{"compound": "Ni2AuIn", "space_group": "#123", "method": "PET-OMat-S (machine-learned potential)", "remark": "without LO-TO splitting", "highest-frequency Γ mode without LO–TO splitting [cm^-1]": 215}
{"compound": "Ga3AlN3P", "space_group": "#156", "method": "HSE12", "DOS near E_F (about ±0.2 eV) [states/eV per atom]": 0.018}
{"compound": "PtNiCoAl3", "space_group": "P4mm", "method": "r2SCAN meta-GGA", "lowest ω_opt(Γ) (< 0 if imaginary) [cm^-1]": 83.75}
{"compound": "ZrFeRhGa", "space_group": "#216", "system": "under an applied pressure of 6 GPa", "method": "r2SCAN meta-GGA", "atomic volume [Å^3/atom]": 14}